Crystal, Method, Valence-band offset (ZnO minus Ca₂SnO₄) [eV], Conduction-band offset (ZnO minus Ca₂SnO₄) [eV]
P6₃mc ZnO(0001)A/Pbam Ca₂SnO₄(010) interface, r²SCAN+rVV10 with HSE06 band edges, 0.262, -1.69